Simulation summary

crystal, space group, case, theory, remark, result
HfSeTe, -, "Nb-on-Hf substitution in a sheet, 8.33% Nb doping", DFT (PBEsol), -, height between the outermost atoms 3.391 Å; mean distance from the doped site to its 6 nearest neighbours 2.711 Å; change in area per atom -1.639 %
SnPt2Se6, #164, "As-on-Se substitution (site 2 of 3), 1 of 24 replaced", optB88-vdW, -, density of states within about 0.4 eV of the Fermi level 0.203 states/eV per atom
BST50, #99, "neutral Ti vacancy (6-fold site), 30 atoms per supercell", RPBE, "doubtful: the moment doesn't fit the electron count, so bands are partly filled on this k-mesh", net spin moment of the cell 3.875 μB; largest spin moment on one atom 0.531 μB
Cd3Hg5Zn2Te10, P1, -, Stillinger-Weber (force field), -, bulk modulus 44 GPa
Zr2SSe3, #8, "isolated sheet, N = 2 layers", r2SCAN+D3(BJ), -, mean distance to the nearest neighbour 2.625 Å; height between the outermost atoms 9.313 Å; mean spacing of the layers 6.133 Å
Mo2C, Pbcn, "(010) surface, 12.1 Å film", DFT (PBE), -, surface energy 3.0 J/m2
Y2Sc4InGaN8, #42, -, DFT-LDA, doubtful: it includes the strain energy of another functional's geometry, energy of formation -1.7 eV/atom
HZO, #115, "neutral Hf vacancy, 24 atoms per supercell", hybrid DFT (HSE06), -, computed gap between filled and empty levels 2.278 eV; net spin moment of the cell 4 μB; largest spin moment on one atom 0.709 μB
InGaSe2, #123, -, DFT-LDA, -, density of states within about 0.4 eV of the Fermi level 0.394 states/eV per atom
LiH, Fm-3m, -, DFT (PBEsol), -, computed widest gap near the Fermi level 2.758 eV; computed gap between filled and empty levels 2.758 eV
GaAl2Bi3(0 1 0) surface, #44, film thickness 20.2 Å, DFT (r2SCAN), -, mean distance to the nearest neighbour 2.748 Å; distance between the film's outermost nuclei 18.58 Å; shortest distance between two atoms 2.724 Å
Ni6MnSe8, #225, "neutral Se vacancy (5-fold site), 30-atom host supercell, chemical potentials taken from the elemental phases", MACE-MPA-0 (machine-learned potential), -, defect formation energy 1.6 eV